Al7AuLa2 (P4mm, #99), neutral vacant La site (Va_La) (next to 16 Al), 40-atom cell by DFT-PBEsol -> density of states within about 0.4 eV of the Fermi energy 0.341 states/eV per atom
CrRu5V6 (Immm, #71) by DFT-HSE06 -> E_form -0.31 eV per atom
Al2Ca3Ga4(010) surface (C2/m, #12), 8.8 Å film by DFT-PBEsol -> density of states within about 0.2 eV of the Fermi energy 0.622 states/eV per atom
BaP2RhTi (I-4m2, #119) by DFT-r2SCAN -> density of states within about 0.4 eV of the Fermi energy 0.435 states/eV per atom
Co3Mn2Si (Cmmm, #65) by DFT-PBEsol -> polycrystalline longitudinal sound velocity 6.966 km/s, polycrystalline shear wave velocity 3.819 km/s, elastic Debye temperature θD 571.6 K
Bi4In3O12Y (P1, #1) by DFT-PBEsol -> median optical transition energy E_med 5.802 eV, formation energy referenced to the Pna21 phases of BiInO3 and BiYO3 2.687 meV/atom
KScSe2(11-20) surface (R3m, #160), 13.8 Å film by DFT-PBEsol -> valence band maximum below the vacuum level 4.34 eV
HfMoN6Nb4 (R3, #146), C-on-N substitution (C_N) (site 1 of 2), 8.33% C by DFT-r2SCAN -> density of states within about 0.4 eV of the Fermi energy 0.239 states/eV per atom